Calculated properties

formula, space group, method, result
Sc6Sb2P, P-62m, r²SCAN, ε2 at 0.5 eV excluding the intraband (Drude) term 44; ε2 at 0.75 eV excluding the intraband (Drude) term 28; ε2 at 1 eV excluding the intraband (Drude) term 18; ε2 at 1.25 eV excluding the intraband (Drude) term 19; ε2 at 1.5 eV excluding the intraband (Drude) term 22; ε2 at 2 eV excluding the intraband (Drude) term 14
As1 Ge2 Ni8, C2/m, r²SCAN, ε2 at 0.5 eV excluding the intraband (Drude) term 80; ε2 at 0.75 eV excluding the intraband (Drude) term 45; ε2 at 1 eV excluding the intraband (Drude) term 37; ε2 at 1.25 eV excluding the intraband (Drude) term 29; ε2 at 1.5 eV excluding the intraband (Drude) term 23; ε2 at 2 eV excluding the intraband (Drude) term 16
Sr-Ag-Zn compound Sr2Ag5Zn2, P4/mmm, r²SCAN, ε2 at 0.5 eV excluding the intraband (Drude) term 100; ε2 at 0.75 eV excluding the intraband (Drude) term 60; ε2 at 1 eV excluding the intraband (Drude) term 28; ε2 at 1.25 eV excluding the intraband (Drude) term 18; ε2 at 1.5 eV excluding the intraband (Drude) term 19; ε2 at 2 eV excluding the intraband (Drude) term 10
Hf3 Po2, I4/mmm, r²SCAN+rVV10, ε2 at 0.5 eV excluding the intraband (Drude) term 13; ε2 at 0.75 eV excluding the intraband (Drude) term 8.6; ε2 at 1 eV excluding the intraband (Drude) term 8.1; ε2 at 1.25 eV excluding the intraband (Drude) term 7.2; ε2 at 1.5 eV excluding the intraband (Drude) term 9.1; ε2 at 2 eV excluding the intraband (Drude) term 9.7
BaIr4Bi12, Im-3, r²SCAN+rVV10, ε2 at 0.5 eV excluding the intraband (Drude) term 25; ε2 at 0.75 eV excluding the intraband (Drude) term 15; ε2 at 1 eV excluding the intraband (Drude) term 19; ε2 at 1.25 eV excluding the intraband (Drude) term 28; ε2 at 1.5 eV excluding the intraband (Drude) term 36; ε2 at 2 eV excluding the intraband (Drude) term 33
RuPtGaAl, Pmmm, r²SCAN, ε2 at 3 eV excluding the intraband (Drude) term 14; ε2 at 5 eV excluding the intraband (Drude) term 8.2
Mg-In compound Mg2In5, C2/c, r²SCAN, ε2 at 0.5 eV excluding the intraband (Drude) term 247; ε2 at 0.75 eV excluding the intraband (Drude) term 136; ε2 at 1 eV excluding the intraband (Drude) term 81; ε2 at 1.25 eV excluding the intraband (Drude) term 46; ε2 at 1.5 eV excluding the intraband (Drude) term 28; ε2 at 2 eV excluding the intraband (Drude) term 12
Ta-Cr-Mn compound Ta4CrMn, P4/mmm, r²SCAN, ε2 at 3 eV excluding the intraband (Drude) term 24; ε2 at 5 eV excluding the intraband (Drude) term 12